| Formula | Case | Method | Remark | O 1s binding energy shift in the initial-state approximation, relative to the O mean in the pristine film [eV] | Initial-state contribution to the O 1s binding energy shift, referenced to the same atom with no defect present [eV] |
|---|---|---|---|---|---|
| amorphous InGaZnO4 (cooled at 270 K/ps) | O atom (bonded to 2 In and 1 Ga; 3.26 Å from the defect) at interstitial H (charge -1; as a hydroxyl; nearest metals Zn at 2.5 Å, In at 2.7 Å, Ga at 2.9 Å, In at 3.0 Å and In at 3.0 Å) | DFT-r2SCAN | not checked against measurements; a learned potential made the glass; it may ionize in a larger cell; metals trap two of the electrons, and in HSE06 such forms are almost never as stable as charge +1; without the cell's charged background, about 0.2 eV higher per unit of positive charge; with the core hole its sign may differ | -0.34 | -0.07 |